{"formula": "C5H11Cl3GaN", "sg": "No. 2", "xc": "r2SCAN+rVV10", "modulus of the gallium nuclear quadrupole coupling e²Qq/h [MHz]": 5.13, "highest nuclear quadrupole resonance frequency of gallium [MHz]": 2.69}
{"formula": "NbMoS3", "sg": "P21/m", "xc": "r²SCAN", "modulus of the molybdenum nuclear quadrupole coupling e²Qq/h [MHz]": 5.02, "highest nuclear quadrupole resonance frequency of molybdenum [MHz]": 1.50}
{"formula": "YAgO", "sg": "Cmce", "xc": "r²SCAN", "modulus of the oxygen nuclear quadrupole coupling e²Qq/h [MHz]": 0.632, "highest nuclear quadrupole resonance frequency of oxygen [MHz]": 0.190}
{"formula": "CrCoP", "sg": "No. 62", "xc": "r²SCAN", "modulus of the cobalt nuclear quadrupole coupling e²Qq/h [MHz]": 24.9, "highest nuclear quadrupole resonance frequency of cobalt [MHz]": 5.12, "main component Vzz of the EFG tensor at P [×10²¹ V/m²]": -1.50, "EFG asymmetry parameter η at the P site": 0.75}
{"formula": "Ga2Al", "sg": "C2/m", "xc": "r²SCAN", "modulus of the aluminum nuclear quadrupole coupling e²Qq/h [MHz]": 0.938, "highest nuclear quadrupole resonance frequency of aluminum [MHz]": 0.270}
{"formula": "BaNiCuAs2", "sg": "No. 119", "xc": "r²SCAN", "modulus of the nickel nuclear quadrupole coupling e²Qq/h [MHz]": 3.82, "highest nuclear quadrupole resonance frequency of nickel [MHz]": 1.91, "main component Vzz of the EFG tensor at Cu [×10²¹ V/m²]": 1.01, "EFG asymmetry parameter η at the Cu site": 0.00, "modulus of the copper nuclear quadrupole coupling e²Qq/h [MHz]": 5.36, "highest nuclear quadrupole resonance frequency of copper [MHz]": 2.68}
{"formula": "AgPbSbS3", "sg": "No. 14", "xc": "r²SCAN", "modulus of the antimony nuclear quadrupole coupling e²Qq/h [MHz]": 217, "highest nuclear quadrupole resonance frequency of antimony [MHz]": 63.1}
{"formula": "SrSc2Ni3", "sg": "P4/mmm", "xc": "r²SCAN", "modulus of the scandium nuclear quadrupole coupling e²Qq/h [MHz]": 11.2, "highest nuclear quadrupole resonance frequency of scandium [MHz]": 2.41}
{"formula": "HfNiRh2", "sg": "No. 123", "xc": "r²SCAN", "modulus of the nickel nuclear quadrupole coupling e²Qq/h [MHz]": 0.284, "highest nuclear quadrupole resonance frequency of nickel [MHz]": 0.142, "main component Vzz of the EFG tensor at Rh [×10²¹ V/m²]": -5.84, "EFG asymmetry parameter η at the Rh site": 0.30}
{"formula": "Mg4InGa", "sg": "C2/m", "xc": "r²SCAN", "modulus of the gallium nuclear quadrupole coupling e²Qq/h [MHz]": 15.2, "highest nuclear quadrupole resonance frequency of gallium [MHz]": 8.68}
{"formula": "Hf4NbSn3", "sg": "No. 140", "xc": "r²SCAN", "modulus of the niobium nuclear quadrupole coupling e²Qq/h [MHz]": 40.6, "highest nuclear quadrupole resonance frequency of niobium [MHz]": 6.77}
{"formula": "KGdTe2", "sg": "R-3m", "xc": "r2SCAN+rVV10", "modulus of the gadolinium nuclear quadrupole coupling e²Qq/h [MHz]": 16.4, "highest nuclear quadrupole resonance frequency of gadolinium [MHz]": 8.24, "main component Vzz of the EFG tensor at Te [×10²¹ V/m²]": -0.24, "EFG asymmetry parameter η at the Te site": 0.12}
{"formula": "BaGaTeO6", "sg": "P-31c", "xc": "r²SCAN", "modulus of the oxygen nuclear quadrupole coupling e²Qq/h [MHz]": 5.33, "highest nuclear quadrupole resonance frequency of oxygen [MHz]": 1.46}
{"formula": "NbRuPtCu", "sg": "No. 47", "xc": "r²SCAN", "modulus of the ruthenium nuclear quadrupole coupling e²Qq/h [MHz]": 80.7, "highest nuclear quadrupole resonance frequency of ruthenium [MHz]": 22.2, "main component Vzz of the EFG tensor at Cu [×10²¹ V/m²]": -2.11, "EFG asymmetry parameter η at the Cu site": 0.69, "modulus of the copper nuclear quadrupole coupling e²Qq/h [MHz]": 11.2, "highest nuclear quadrupole resonance frequency of copper [MHz]": 6.03}
{"formula": "Ca2InSnN", "sg": "P4/mmm", "xc": "r²SCAN", "modulus of the nitrogen nuclear quadrupole coupling e²Qq/h [MHz]": 4.18, "highest nuclear quadrupole resonance frequency of nitrogen [MHz]": 3.14}
{"formula": "LaAu2Bi", "sg": "No. 194", "xc": "r2SCAN+rVV10", "modulus of the bismuth nuclear quadrupole coupling e²Qq/h [MHz]": 546, "highest nuclear quadrupole resonance frequency of bismuth [MHz]": 91.1}
{"formula": "LiCo(CO3)(PO4)", "sg": "No. 4", "xc": "r2SCAN+U", "modulus of the cobalt nuclear quadrupole coupling e²Qq/h [MHz]": 154, "highest nuclear quadrupole resonance frequency of cobalt [MHz]": 32.8, "main component Vzz of the EFG tensor at C [×10²¹ V/m²]": 2.57, "EFG asymmetry parameter η at the C site": 0.72, "main component Vzz of the EFG tensor at P [×10²¹ V/m²]": 0.62, "EFG asymmetry parameter η at the P site": 0.93}
{"formula": "Ca2IrInN", "sg": "No. 123", "xc": "r²SCAN", "modulus of the indium nuclear quadrupole coupling e²Qq/h [MHz]": 148, "highest nuclear quadrupole resonance frequency of indium [MHz]": 24.7, "main component Vzz of the EFG tensor at N [×10²¹ V/m²]": -3.22, "EFG asymmetry parameter η at the N site": 0.00, "modulus of the nitrogen nuclear quadrupole coupling e²Qq/h [MHz]": 1.59, "highest nuclear quadrupole resonance frequency of nitrogen [MHz]": 1.19}
{"formula": "Y3RhIr2Zn3", "sg": "P-62m", "xc": "r²SCAN", "modulus of the zinc nuclear quadrupole coupling e²Qq/h [MHz]": 6.13, "highest nuclear quadrupole resonance frequency of zinc [MHz]": 1.84}
{"formula": "Mg2ZnF6", "sg": "No. 58", "xc": "r²SCAN", "modulus of the zinc nuclear quadrupole coupling e²Qq/h [MHz]": 9.62, "highest nuclear quadrupole resonance frequency of zinc [MHz]": 2.67}
{"formula": "Cs2Au2TiTe4", "sg": "No. 21", "xc": "r2SCAN+rVV10", "modulus of the titanium nuclear quadrupole coupling e²Qq/h [MHz]": 5.65, "highest nuclear quadrupole resonance frequency of titanium [MHz]": 1.21, "main component Vzz of the EFG tensor at Te [×10²¹ V/m²]": 22.0, "EFG asymmetry parameter η at the Te site": 0.76}
{"formula": "La2MgSnN", "sg": "No. 123", "xc": "r²SCAN", "modulus of the magnesium nuclear quadrupole coupling e²Qq/h [MHz]": 13.6, "highest nuclear quadrupole resonance frequency of magnesium [MHz]": 4.08, "main component Vzz of the EFG tensor at Sn [×10²¹ V/m²]": -11.6, "EFG asymmetry parameter η at the Sn site": 0.00, "main component Vzz of the EFG tensor at N [×10²¹ V/m²]": 4.88, "EFG asymmetry parameter η at the N site": 0.00}
{"formula": "Sr2Pd3Cu", "sg": "No. 194", "xc": "r²SCAN", "modulus of the palladium nuclear quadrupole coupling e²Qq/h [MHz]": 187, "highest nuclear quadrupole resonance frequency of palladium [MHz]": 56.1, "main component Vzz of the EFG tensor at Cu [×10²¹ V/m²]": -5.81, "EFG asymmetry parameter η at the Cu site": 0.00, "modulus of the copper nuclear quadrupole coupling e²Qq/h [MHz]": 30.9, "highest nuclear quadrupole resonance frequency of copper [MHz]": 15.4}
{"formula": "Ba2Ir3CuSn4", "sg": "No. 115", "xc": "r²SCAN", "modulus of the copper nuclear quadrupole coupling e²Qq/h [MHz]": 14.9, "highest nuclear quadrupole resonance frequency of copper [MHz]": 7.44}